First-principles data

1. ZrTi<sub>3</sub>NbN<sub>5</sub> in No. 107, (001) in-plane biaxial strain of +3%: PBE volume per atom 11 Å³/atom
2. Ti<sub>2</sub>PtPdSi<sub>4</sub> in No. 6, uniaxial strain ε = +2% along [010]: PET-MAD-S 1.6 (machine-learned potential) volume per atom 15 Å³/atom
3. WMoSe4 in P-6m2, -1.5% uniaxial strain along [0001]: GFN1-xTB (tight binding) volume per atom 19 Å³/atom
4. Sn<sub>2</sub>NbTiO<sub>6</sub> in No. 107, (001) in-plane biaxial strain of -1.5%: PBEsol volume per atom 13 Å³/atom